DFT results

Task: estimate the rev-vdW-DF2 result for a (112̄0) thin film of SnAuNiSb (thickness: approx. 10 Å, indexing: ordered cell).
Answer: electron work function 4.70 eV

Task: estimate the r²SCAN result for a (110) slab of tetragonal Al₅Cu₂Ni₂Ru in P4/mmm, No. 123 (6.3 Å thick film).
Answer: electron work function 4.75 eV

Task: estimate the r²SCAN result for a (110) slab of cubic Pt₂YCa in Fm3̄m, No. 225 (12.1 Å thick film).
Answer: electron work function 3.01 eV

Q: What does vdW-DF3-opt2 give for a (101̄0) slab of hexagonal Ga₂CuTi₆ in P6̄2m, No. 189 (18.8 Å thick film)?
A: The electron work function is 4.34 eV.

Task: estimate the GGA-PBEsol result for a (101̄0) slab of trigonal SnGa₂Mn₂ in P3̄m1, No. 164 (7.5 Å thick film).
Answer: electron work function 4.26 eV

Task: estimate the r2SCAN+D3(BJ) result for a (010) slab of monoclinic Nb₃CN₂ in P2₁, No. 4 (15.6 Å thick film).
Answer: electron work function 3.49 eV

Task: estimate the HISS result for a (0001) slab of trigonal Zn₆RuCa₂ in P3̄m1, No. 164 (5.8 Å thick film).
Answer: electron work function 3.70 eV

Task: estimate the PBEsol+SOC result for the (001) surface of PuB12 in Fm-3m (3.7 Å film).
Answer: electron work function 5.82 eV

Q: What does GGA-PBEsol give for a (100) slab of tetragonal Al₃Sc₅ in I4/mmm, No. 139 (8.7 Å thick film)?
A: The electron work function is 3.49 eV.

Q: What does HSE give for a (001) slab of tetragonal Ag₂Mg₄Ca in P4₂/mnm, No. 136 (9.1 Å thick film) (remark: doubtful: the k-mesh, or the interpolation on it, may be too coarse)?
A: The electron work function is 3.51 eV.

Q: What does EV93 give for a (110) slab of tetragonal Al₃AgY₄ in P4/mmm, No. 123 (10.0 Å thick film)?
A: The electron work function is 2.94 eV.

Task: estimate the r²SCAN result for a (010) slab of orthorhombic Au₂NiLa in Cmcm, No. 63 (14.6 Å thick film).
Answer: electron work function 2.60 eV